Simulation summary

compound & symmetry & system & theory & density of states within about 0.4 eV of the Fermi level [states/eV per atom] \\
\hline
Cu$_{3}$AsS$_{4}$ & P$\bar{4}$3m & Pb replacing As ($\mathrm{Pb_{As}}$), sublattice concentration 1/4 & vdW-DF-cx & 0.400 \\